DFT results

crystal  space group  case  functional  conduction-electron plasma energy [eV]
Mo5Ti  C2/m, no. 12  -  r2SCAN+D4, from the optical spectrum  6.28
La3LiSe4  Pm-3m, no. 221  wavelength: 633, thickness: 10  PBEsol, from the optical spectrum  4.03
YZr4N4  I4/m  -  r2SCAN, from the optical spectrum  4.14
SnAsTe3  R3m  -  r2SCAN, from the optical spectrum  4.26
La3SiN  Pnma, no. 62  wavelength: 1550, thickness: 10  PBEsol, from the optical spectrum  2.39
NbWB  Cmcm  wavelength: 555, thickness: 200  PBEsol, from the optical spectrum  4.51
Ti4AlN3  P63/mmc, no. 194  -  r2SCAN+rVV10, from the optical spectrum  1.69
La5Ge3  P63/mcm, no. 193  -  r2SCAN, from the optical spectrum  1.77